With DFT (PBE), we obtain for the (0001) face of D019 Fe3Ge (P63/mmc, #194) (film thickness 6.2 Å) a density of states within about 0.2 eV of the Fermi level of 0.824 states/eV per atom, a spin polarisation near the Fermi level of -18.19 % and a largest spin moment on one atom of 2.276 μB.

Calculations on the (10-10) surface of NaHg2 (P6/mmm) (4.5 Å film) with PW91 (remark: doubtful) yield a density of states within about 0.2 eV of the Fermi level of 0.300 states/eV per atom.